Computed values

Q: What does GGA-PBE give for orthorhombic ZnTeO4 (Pnma, #62)?
A: The lattice constant a is 9.749 Å, the lattice constant b is 6.797 Å, the lattice constant c is 5.103 Å, the density is 5.048 g/cm³, the mean distance to the nearest neighbour is 1.884 Å and the shortest distance between two atoms is 1.848 Å.

Q: What does r2SCAN meta-GGA give for a Ta-for-Nb substitution in trigonal NbMo2 (P-3m1, #164) (11.1% Ta-doped)?
A: The lattice constant a is 4.508 Å, the lattice constant c is 2.789 Å, the mean distance from the doped site to its 8 nearest neighbours is 2.777 Å and the change in volume per atom is 0.180 %.